DFT results

crystal  symmetry  theory  width of the hyperbolic frequency range [eV]  mean imaginary part of the interband dielectric function from 800 to 2500 nm
monoclinic MgNiAl3  No. 11  DFT (r2SCAN)  0.00  45
tetragonal Sr2Ni4Ga3Ge  No. 115  DFT (r2SCAN)  0.00  39
hexagonal BaCaPd4Sn2  No. 187  DFT (r2SCAN)  0.00  17
Ba4Au3Ga  Pmm2  DFT (r2SCAN)  0.00  27
CuZn2Al  Pmmn  DFT (r2SCAN)  0.18  28
orthorhombic CaAgAl4  No. 63  DFT (r2SCAN)  0.00  48
monoclinic AuSn2GeTe4  No. 10  r²SCAN+rVV10  0.00  61
tetragonal Mg4PdZn3  No. 123  DFT (r2SCAN)  0.00  67
orthorhombic Nb6Mo5Pt  No. 71  DFT (r2SCAN)  0.00  65
tetragonal Mg2InGa8  No. 123  DFT (r2SCAN)  0.00  97
tetragonal BaMg2PtGa  No. 107  DFT (r2SCAN)  0.00  35
monoclinic La2PtAg  No. 11  DFT (r2SCAN)  0.00  32
hexagonal Sc6MnGa2  No. 189  DFT (r2SCAN)  0.00  29
LaMgCu2Ga2  P-3m1  DFT (r2SCAN)  0.00  33
HfMo4  C2/m  DFT (r2SCAN)  0.00  52
rhombohedral Li3Pt2Ge2  No. 166  DFT (r2SCAN)  0.00  15
Bi3As  Pmm2  r²SCAN+rVV10  0.03  67
monoclinic La2PtAu2  No. 12  DFT (r2SCAN)  0.00  36
Sr2Au4Ge3As  P-4m2  DFT (r2SCAN)  0.00  39
orthorhombic Ca2Ag4Al5  No. 71  DFT (r2SCAN)  0.00  45
La3Ag4Sn2  C2/m  DFT (r2SCAN)  0.00  29
orthorhombic Ca5YAu6  No. 71  DFT (r2SCAN)  0.00  12
orthorhombic Y2Au5Al8Si2  No. 65  DFT (r2SCAN)  0.00  40
Ca2Pt3CuSb4  P-4m2  DFT (r2SCAN)  0.00  31